Simulation summary

Q: What does DFT (LDA) give for ZnSiN2 [P3m1]?
A: The calculated largest eigenvalue gap in the neighborhood of the Fermi level is 1.040 eV and the calculated electronic gap between occupied and empty levels is 1.040 eV.

Q: What does DFT-r2SCAN give for a neutral vacant oxygen site (site 2 of 3) in orthorhombic GeO8Si3 [Cmmm] (24-atom supercell, elemental reference states) (remark: doubtful: it includes the strain energy of another functional's geometry)?
A: The formation energy E_f is 5.75 eV.

Q: What does DFT-PBE give for the (010) surface of InGa2N3 [Cm] (10.0 Å film)?
A: The ionization energy is 5.27 eV.

Q: What does revTPSS give for an indium substitutional on germanium (site 1 of 3) in hexagonal Ge3Si [P-6m2] (1 out of 24)?
A: The substitution energy is 0.96 eV.

Task: estimate the DFT (LDA) result for the (11-20) surface of CaIn2 [P63/mmc] (7.3 Å film) (remark: doubtful).
Answer: near-Fermi-level density of states (DOS, window half-width ≈ 0.2 eV) 0.594 states/eV per atom

Q: What does DFT-PBE give for hexagonal BiRb3(0001) [P63/mmc] (5.8 Å thick film)?
A: The E_surf is 0.15 J/m2.

Q: What does DFT-PBEsol give for the (110) surface plane of tetrataenite (FeNi) (7.0 Å thick film)?
A: The work function Φ is 4.75 eV.

Q: What does HSE06@PBE give for monoclinic Al2O7Si2(001) [C2/c] (13.2 Å thick film)?
A: The E_vac − E_CBM is 1.63 eV.

Q: What does SevenNet-0+D3(BJ) (machine-learned potential) give for a 2D form of monoclinic Hf2S6Sn [C2/m] (1L)?
A: The cleaving energy is 0.37 J/m2.

Task: estimate the DFT-PBE result for hexagonal hafnium monosilicide [P63/mmc].
Answer: near-Fermi-level density of states (DOS, window half-width ≈ 0.2 eV) 0.329 states/eV per atom

Task: estimate the WC result for a neutral lithium-on-lead antisite (next to 13 Li and 1 Pb) in orthorhombic Li7Pb2 [Cmmm] (36-atom host supercell, Pb-rich regime) (remark: doubtful: it includes the strain energy of another functional's geometry).
Answer: formation energy E_f 1.70 eV

Q: What does DFT-r2SCAN give for a (110) slab of InN2Sc (around 9 Å thick, {100} surface in the parent cubic setting, substitutional Y on the outermost Sc sites)?
A: The ionization energy is 3.30 eV.